* a-InGaZnO4 (low density, 5.24 g/cc), O atom (bonded to 2 In, 1 Ga and 1 Zn; 3.04 Å from the defect) at interstitial H (charge -1; as a hydroxyl; nearest metals Ga at 2.5 Å, In at 2.6 Å, In at 2.9 Å, Ga at 2.9 Å and In at 3.0 Å): DFT (r2SCAN) (remark: not checked against measurements; a learned potential made the glass; metals trap two of the electrons, and in HSE06 such forms are almost never as stable as charge +1; includes a lasting rearrangement of the glass; without the cell's charged background, about 0.2 eV higher per unit of positive charge; with the core hole its sign may differ) initial-state O 1s core-level binding energy shift relative to the O average in the defect-free film -0.12 eV, change in the atom's initial-state O 1s binding energy on introducing the defect -0.65 eV
* amorphous phase of In-Ga-Zn-O with 5:1:6 cation stoichiometry, O atom (bonded to 1 In, 1 Ga and 2 Zn; 3.04 Å from the defect) at an O vacancy (charge +2; the missing O was bonded to 3 In and 1 Zn; nearest metals In at 2.4 Å, In at 2.5 Å, Zn at 2.7 Å, In at 2.9 Å and Zn at 3.1 Å): DFT (r2SCAN) (remark: not checked against measurements; a learned potential made the glass; without the cell's charged background, about 0.2 eV higher per unit of positive charge; with the core hole its sign may differ) initial-state O 1s core-level binding energy shift relative to the O average in the defect-free film 0.05 eV, change in the atom's initial-state O 1s binding energy on introducing the defect 0.20 eV